[DFT-r2SCAN] Zr4IrGa (space group P4/mcc), neutral antisite Zr on the Ga sublattice, 24-site supercell: N(E) within ~0.4 eV of E_F = 1.076 states/eV per atom
[HISS] WTiMo2Se8 (space group Imm2), neutral Se monovacancy (site 4 of 4), 24-site supercell: N(E) within ~0.4 eV of E_F = 0.116 states/eV per atom
[DFT-HSE06] Mg3Zn8Ga (space group Cm), neutral Mg monovacancy (next to 3 Ga, 1 Mg and 12 Zn), 36-site supercell: N(E) within ~0.4 eV of E_F = 0.249 states/eV per atom
[DFT-HSE06] Ca2Zn6Si3 (space group P31m): N(E) within ~0.4 eV of E_F = 0.178 states/eV per atom
[r²SCAN+D3(BJ)] ZrTe2 (space group P63mc): N(E) within ~0.4 eV of E_F = 0.275 states/eV per atom
[DFT-HSE06] Cu2SiSe4 (space group I-42m), neutral antisite Cu on the Si sublattice, 35-site supercell: N(E) within ~0.4 eV of E_F = 0.580 states/eV per atom
[DFT-r2SCAN] BaPtGaSn2 (space group I4mm), Eu replacing Ba, substitution level 1/5: N(E) within ~0.4 eV of E_F = 0.511 states/eV per atom, spin polarisation of the electronic states near the Fermi level = 34.39 %, total magnetic moment per cell = 6.879 μ_B, largest atomic spin magnetic moment = 6.912 μ_B
[AM05] PtAu3 (space group Pmmm): N(E) within ~0.4 eV of E_F = 0.428 states/eV per atom